| crystal | symmetry | theory | remark | enthalpy of formation [eV per atom] | lab value |
|---|---|---|---|---|---|
| LuMg6Y | P4/mmm | LAK | doubtful: it includes the strain energy of another functional's geometry | -0.05 | - |
| YPt2Ni | P4/mmm | PET-OMat-S (machine-learned potential) | - | -0.79 | - |
| CoFeGa2Ir2Zr2 | P-4m2 | LDA | - | -0.61 | - |
| Na3VTe4 | I-43m | r²SCAN+D3(BJ)-ATM | - | -0.72 | - |
| Cu2SiTe3 | Imm2 | r²SCAN+SOC | - | -0.10 | - |
| Au4PdY | R3m | SevenNet-0 (machine-learned potential) | - | -0.53 | - |
| AgGaSc | P-6m2 | MACE-MPA-0 (machine-learned potential) | - | -0.45 | - |
| GeP (germanium phosphide) | Cmc2_1 | r²SCAN+D3(BJ) | - | -0.01 | GeP (C2/m): formation enthalpy -21 kJ/mol (298.15 K) |
| Cd5SSe4 | I4/m | PET-OMat-S (machine-learned potential) | - | -0.48 | - |
| BrI3Ta | C2/m | rVV10 | - | -0.90 | - |
| Ni5Cu7 | Cmmm | HSE06 | doubtful | 0.02 | - |
| La4BiS7 | P-4m2 | r2SCAN | - | -2.00 | - |